Simulation summary

## antiperovskite Sr₃SnO (Pm3̄m)
HSE12s results
mean atomic volume: 27 Å³ per atom

## tetragonal Ta₄Nb₅ (I4/mmm)
r²SCAN results
mean atomic volume: 18 Å³ per atom

## trigonal Hf₄SnS₇Se₃ (P3m1), +1.6% uniaxial strain along [11-20]
r2SCAN+D3(BJ) results
mean atomic volume: 23 Å³ per atom

## tetragonal AgYPo₂ (P4/mmm)
r²SCAN results
mean atomic volume: 31 Å³ per atom

## trigonal Ca₂TeF₂ (P3̄m1)
PBEsol results
mean atomic volume: 20 Å³ per atom

## cubic Cr₆AlP (Pm3̄)
HSEsol results
mean atomic volume: 11 Å³ per atom

## trigonal ordered Sn₀.₅Si₀.₅O₂ (P312), -1.5% biaxial strain in the (0001) plane
PBEsol results
mean atomic volume: 19 Å³ per atom

## trigonal PtCu₃Al₆ (P3m1)
r²SCAN results
mean atomic volume: 15 Å³ per atom